DFT results

Formula & System & Theory & Remark & Result \\
\hline
HfO$_{2}$ (amorphous) between the (111) faces of two platinum electrodes & Pt atom (bonded to 1 O at 2.03 Å and 9 Pt at 2.70 to 3.00 Å; in the electrode's outer plane) in a stack & r²SCAN & one small model of the interface; the stack has a lower, rebuilt form & Bader partial charge q of platinum (ground state) 0.14 e \\
gas-phase dissociation Ni(CO)2(NMe3) → Ni(CO)(NMe3) + CO & - & B2GP-PLYP-D3(BJ)//ωB97X-D3(BJ) & not checked against measurements & bond dissociation energy at 0 K 1.43 eV \\
O at the coincidence interface of Ru(0001) with Si-terminated 3C-SiC(111) & one solute atom per 0.76 nm², matched at 4:3 surface cells, rotated by 30°, SiC strained by 1.4% and 1.4% & r²SCAN & not checked against measurements; an idealized interface, with no sites tried inside the SiC & ΔE$_{FS}$ of an interstitial solute, bulk Ru site to Ru fracture surface (negative if bound) -4.30 eV \\
Cl⁻ + ScCl$_{2}$(AsH$_{3}$)⁺ ion-pair channel of gas-phase ScCl$_{3}$(AsH$_{3}$) under electron impact & - & CCSD(T)//ωB97X-D3(BJ) & not checked against measurements & thermodynamic threshold (T = 0 K) 8.11 eV \\